TiBiSe2 in #13; HSE06; theoretical band gap 0.00 eV
Mg2Zn3Sn in P63/mmc; r2SCAN; abs(CQ) for Zn 22.4 MHz; highest-frequency Zn NQR line 6.67 MHz; Vzz at the Sn nucleus 18.3 ×10²¹ V/m²; asymmetry parameter of the electric field gradient at Sn 0.00
C2H7MnO8P in #14; r²SCAN+U+rVV10; [101] hole mass 7.7 m_0
monoclinic lithium hexafluorozirconate in #14; r2SCAN; energy spacing of the two uppermost valence bands 0.00 eV
YGa in Cmcm; r2SCAN; average volume of yttrium atoms by Bader partitioning 18.0 Å³; average volume of gallium atoms by Bader partitioning 29.8 Å³
InNi2Ba in #166; r2SCAN; wavelength of the dip in R(λ) 530 nm; reflectivity at the dip wavelength 47 %
SrPdZnGe2 in I-4m2; r2SCAN; B0 79 GPa
Au3Pd4V in #139; r2SCAN (remark: metallic, and in good metals electrons carry most of the heat); B/G 3.32; longitudinal elastic wave velocity (vl) 4.09 km/s; vt 1.90 km/s; average elastic wave velocity vm 2.14 km/s; Debye temperature 254 K; κ_min 0.70 W m-1 K-1
V2RhSe4 in #12; r2SCAN; heat of formation -0.82 eV/atom
Y3Ag2Zn9 in Immm; r2SCAN; volume-normalized absorption cross section of a small nanosphere in water (400–700 nm) 20 μm²/μm³; volume-normalized absorption cross section of a small nanosphere in water (700–1350 nm) 4.0 μm²/μm³
Ba2Pb2YCu3O8 in P2221; r²SCAN+U; distance to the convex hull 0.0 meV atom⁻¹; density ρ 7.42 g/cm3; spin-orbit-corrected formation energy per atom -1.949 eV/atom
Co3GdO6 in #12; r²SCAN+U; distance to the convex hull 20 meV atom⁻¹; density ρ 6.50 g/cm3